{"formula": "tetragonal In2PAs", "sg": "P-4m2", "case": "+2.4% biaxial strain in (001), no Poisson relaxation", "xc": "PBEsol", "total energy per atom referenced to zero strain [meV atom⁻¹]": 11.75, "mean biaxial stress (tension positive) [GPa]": 2.830}
{"formula": "cubic Y3TlZnP4", "sg": "P-43m", "case": "ε_[111] = -0.8%, uniaxial", "xc": "SevenNet-0 (machine-learned potential)", "total energy per atom referenced to zero strain [meV atom⁻¹]": 0.064, "uniaxial stress σ (positive in tension) [GPa]": -0.100}
{"formula": "cubic K2SiF6", "sg": "Fm-3m", "case": "biaxial ε∥ = +2%, (001) plane", "xc": "r²SCAN", "total energy per atom referenced to zero strain [meV atom⁻¹]": 1.401, "mean biaxial stress (tension positive) [GPa]": 0.757}
{"formula": "Ti2NbCo2Al3", "sg": "Pmm2", "case": "-2.4% uniaxial strain along [100]", "xc": "PET-OMat-S (machine-learned potential)", "total energy per atom referenced to zero strain [meV atom⁻¹]": 2.445, "uniaxial stress σ (positive in tension) [GPa]": -2.003}
{"formula": "orthorhombic FeCoPdCu", "sg": "Pmmm", "case": "biaxial ε∥ = -1.5%, (001) plane", "xc": "PET-OMat-S (machine-learned potential)", "total energy per atom referenced to zero strain [meV atom⁻¹]": 4.980, "mean biaxial stress (tension positive) [GPa]": -4.381}
{"formula": "litharge (PbO)", "case": "biaxial ε∥ = +0.75%, (001) plane", "xc": "rev-vdW-DF2", "total energy per atom referenced to zero strain [meV atom⁻¹]": 0.682, "mean biaxial stress (tension positive) [GPa]": 0.764}
{"formula": "monoclinic LiFeS2O8", "sg": "C2/m", "case": "+1.5% biaxial strain in (100), no Poisson relaxation", "xc": "SevenNet-l3i5 (machine-learned potential)", "total energy per atom referenced to zero strain [meV atom⁻¹]": 1.650, "mean biaxial stress (tension positive) [GPa]": 1.368}
{"formula": "MgZnSi2O6", "sg": "R3", "case": "+0.5% biaxial strain in the (10-10) plane", "xc": "rigid-ion Morse (force field)", "total energy per atom referenced to zero strain [meV atom⁻¹]": 0.510, "mean biaxial stress (tension positive) [GPa]": 1.682}
{"formula": "trigonal Hf2SSe3", "sg": "P3m1", "case": "ε_[11-20] = -1.2%, uniaxial", "xc": "PET-OMat-S+D3(BJ) (machine-learned potential)", "total energy per atom referenced to zero strain [meV atom⁻¹]": 1.170, "uniaxial stress σ (positive in tension) [GPa]": -1.364}
{"formula": "tetragonal Nb4VN5", "sg": "I4/mmm", "case": "biaxial ε∥ = +3%, (100) plane", "xc": "MACE-MPA-0 (machine-learned potential)", "total energy per atom referenced to zero strain [meV atom⁻¹]": 18.39, "mean biaxial stress (tension positive) [GPa]": 9.264}
{"formula": "Cu2CdSnTe2S2", "sg": "Fmm2", "case": "+1% biaxial strain in the (001) plane", "xc": "PBEsol", "total energy per atom referenced to zero strain [meV atom⁻¹]": 0.992, "mean biaxial stress (tension positive) [GPa]": 0.634}
{"formula": "PbSb2O6-type CaSb2O6", "sg": "P-31m", "case": "+0.8% biaxial strain in the (10-10) plane", "xc": "PBEsol", "total energy per atom referenced to zero strain [meV atom⁻¹]": 0.851, "mean biaxial stress (tension positive) [GPa]": 1.353}
{"formula": "hexagonal Na2Pd3Ni3Ge4", "sg": "P6/mmm", "case": "ε = +1% along [0001], all other strain components zero", "xc": "PET-OMat-S (machine-learned potential)", "total energy per atom referenced to zero strain [meV atom⁻¹]": 1.032, "uniaxial stress σ (positive in tension) [GPa]": 1.992}
{"formula": "monoclinic TiMoGeSi3", "sg": "C2", "case": "-2.25% biaxial strain in (001), no Poisson relaxation", "xc": "PET-MAD-S 1.6 (machine-learned potential)", "total energy per atom referenced to zero strain [meV atom⁻¹]": 16.91, "mean biaxial stress (tension positive) [GPa]": -9.146}
{"formula": "orthorhombic AuTe2I", "sg": "Pmma", "case": "biaxial ε∥ = -2%, (001) plane", "xc": "PBE", "total energy per atom referenced to zero strain [meV atom⁻¹]": 3.945, "mean biaxial stress (tension positive) [GPa]": -0.984}
{"formula": "VAu4", "sg": "I4/m", "case": "-1.2% biaxial strain in the (110) plane", "xc": "SevenNet-l3i5 (machine-learned potential)", "total energy per atom referenced to zero strain [meV atom⁻¹]": 1.465, "mean biaxial stress (tension positive) [GPa]": -1.102}
{"formula": "MoSSe", "case": "atomically thin sheet, biaxial in-plane strain ε = +1%", "xc": "PBE", "total energy per atom referenced to zero strain [meV atom⁻¹]": 2.476, "mean normal membrane stress (tension positive) [N/m]": 1.428}
{"formula": "CaFe2O4", "sg": "Cmcm", "case": "+2% uniaxial strain along [001]", "xc": "SevenNet-0 (machine-learned potential)", "total energy per atom referenced to zero strain [meV atom⁻¹]": 2.438, "uniaxial stress σ (positive in tension) [GPa]": 3.487}
{"formula": "monoclinic YSc4InN6", "sg": "Cm", "case": "+2% biaxial strain in (100), no Poisson relaxation", "xc": "PBEsol", "total energy per atom referenced to zero strain [meV atom⁻¹]": 12.59, "mean biaxial stress (tension positive) [GPa]": 8.212}
{"formula": "monoclinic Ga4As3Sb", "sg": "Cm", "case": "biaxial ε∥ = +1.5%, (001) plane", "xc": "PBEsol", "total energy per atom referenced to zero strain [meV atom⁻¹]": 3.642, "mean biaxial stress (tension positive) [GPa]": 1.655}
{"formula": "monoclinic In3Cu5O4", "sg": "Cm", "case": "biaxial ε∥ = -1%, (010) plane", "xc": "PBEsol", "total energy per atom referenced to zero strain [meV atom⁻¹]": 0.852, "mean biaxial stress (tension positive) [GPa]": -0.772}
{"formula": "monoclinic PtPdTeSe3", "sg": "Pc", "case": "biaxial ε∥ = +1%, (001) plane", "xc": "optB88-vdW", "remark": "doubtful: it relaxed to a cell whose proportions differ from the given one's by over 8%", "total energy per atom referenced to zero strain [meV atom⁻¹]": 1.364, "mean biaxial stress (tension positive) [GPa]": 0.906}
{"formula": "hexagonal Y2OTe2", "sg": "P-6m2", "case": "ε_[0001] = -2%, uniaxial", "xc": "PBE", "total energy per atom referenced to zero strain [meV atom⁻¹]": 5.748, "uniaxial stress σ (positive in tension) [GPa]": -3.389}
{"formula": "cubic BaSnO3", "case": "ε_[110] = +0.75%, uniaxial", "xc": "rigid-ion Morse (force field)", "total energy per atom referenced to zero strain [meV atom⁻¹]": 0.569, "uniaxial stress σ (positive in tension) [GPa]": 1.726}
{"formula": "rhombohedral Hf2Ti3N5", "sg": "R-3m", "case": "ε_[0001] = -0.5%, uniaxial", "xc": "MACE-MPA-0 (machine-learned potential)", "total energy per atom referenced to zero strain [meV atom⁻¹]": 0.278, "uniaxial stress σ (positive in tension) [GPa]": -1.697}
{"formula": "Ti12BCSi4", "sg": "P-62m", "case": "+0.8% biaxial strain in the (0001) plane", "xc": "SevenNet-l3i5 (machine-learned potential)", "total energy per atom referenced to zero strain [meV atom⁻¹]": 1.400, "mean biaxial stress (tension positive) [GPa]": 1.902}
{"formula": "cubic SnOS", "sg": "P2_13", "case": "ε_[110] = +3%, uniaxial", "xc": "PET-OMat-S (machine-learned potential)", "total energy per atom referenced to zero strain [meV atom⁻¹]": 2.101, "uniaxial stress σ (positive in tension) [GPa]": 1.389}
{"formula": "SnGeO4", "sg": "Cmmm", "case": "+1.5% uniaxial strain along [100], other dimensions held", "xc": "AM05", "total energy per atom referenced to zero strain [meV atom⁻¹]": 2.962, "uniaxial stress σ (positive in tension) [GPa]": 5.584}
{"formula": "monoclinic ScAl2N3", "sg": "Cm", "case": "ε_[100] = +2.4%, uniaxial", "xc": "PBE", "total energy per atom referenced to zero strain [meV atom⁻¹]": 3.901, "uniaxial stress σ (positive in tension) [GPa]": 4.475}
{"formula": "orthorhombic CuBiSeCl2", "sg": "Cmcm", "case": "+2.4% biaxial strain in (001), no Poisson relaxation", "xc": "rev-vdW-DF2", "total energy per atom referenced to zero strain [meV atom⁻¹]": 4.481}
{"formula": "tetragonal Mn2FeNi", "sg": "P4/mmm", "case": "ε_[110] = -2.25%, uniaxial", "xc": "MEAM (force field)", "total energy per atom referenced to zero strain [meV atom⁻¹]": 2.215, "uniaxial stress σ (positive in tension) [GPa]": -1.698}
{"formula": "CdCl2", "sg": "R-3m", "case": "+1.5% biaxial strain in the (0001) plane, other dimensions held", "xc": "rev-vdW-DF2", "total energy per atom referenced to zero strain [meV atom⁻¹]": 1.599, "mean biaxial stress (tension positive) [GPa]": 1.092}